Calculated properties

## SbScO3 (P4mm)
r²SCAN results
hole eff. mass (directional harmonic avg.): 0.572 m0

## lithium nickel dioxide (P$\bar{4}$m2, tetragonal)
GGA-PBEsol results
density of electronic states g(E) within roughly 0.2 eV on either side of the Fermi level: 0.611 states/eV per atom
spin polarization near E$_{F}$: -34.05 %
largest local magnetic moment (spin contribution): 0.385 μ_B

## Pb3SnTi2O9 (P4/mmm)
PBE+U results
softest optical mode frequency at q = 0 (negative if unstable): -144.1 cm-1

## PdNi6Al (P4/mmm), -1.6% biaxial strain in the (001) plane
PET-OMat-S (machine-learned potential) results
E(ε) − E(0): 4.101 meV atom⁻¹
direction-averaged in-plane stress σ$_{ip}$ (positive for tension): -3.671 GPa